Calculated properties

Task: estimate the r2SCAN meta-GGA result for the (100) surface of K2LaReN4 (I-4) (6.1 Å film).
Answer: E$_{vac}$ − E$_{CBM}$ 0.4 eV

Q: What does MS0 give for lead on the tin site in tetragonal Ag$_2$ZnSnS$_4$ (I-4) (1 out of 4) (remark: doubtful: it includes the strain energy of another functional's geometry)?
A: The substitutional energy is 1.1 eV.

Task: estimate the HSE06 hybrid DFT result for lead on the niobium site in Z phase (NbCrN) (1 out of 8).
Answer: substitutional energy 7.2 eV

Task: estimate the r2SCAN meta-GGA result for a (0001) film of Sc4Co2Au (about 14 Å thick (on the ordered crystal's own axes), with Y for the outermost Sc).
Answer: density of states N(E) averaged over approximately E$_F$ ± 0.2 eV 0.602 states/eV per atom

Q: What does HSE06 hybrid DFT give for a neutral tin-on-silicon antisite defect (4-fold site) in rhombohedral Sn$_3$GeSi$_2$N$_8$ (R3m) (28 atoms/cell)?
A: The theoretical largest E$_g$ near the Fermi energy is 2.378 eV and the theoretical gap between the highest occupied and lowest unoccupied levels is 2.378 eV.

Q: What does DFT-LDA give for a neutral calcium-on-antimony antisite defect (3-fold site) in monoclinic CaSb$_3$ (C2/m) (supercell of 32 atoms, under antimony-rich conditions) (remark: doubtful: it includes the strain energy of another functional's geometry)?
A: The formation energy E$_f$ is 0.8 eV.

Q: What does GGA-PBEsol give for the trigonal ZrTiMn$_4$(10-10) surface (P-3m1) (4.1-Å-thick slab) (remark: doubtful)?
A: The density of states N(E) averaged over approximately E$_F$ ± 0.2 eV is 1.440 states/eV per atom, the spin polarization P close to the Fermi level is -3.15 % and the maximum atom-resolved spin moment is 3.328 μ_B.

Task: estimate the GGA-PBEsol result for a neutral zinc-on-gold antisite defect (14-fold site) in hexagonal CaAu$_6$Zn$_6$ (P6/mmm) (39 atoms/cell).
Answer: density of states N(E) averaged over approximately E$_F$ ± 0.4 eV 0.318 states/eV per atom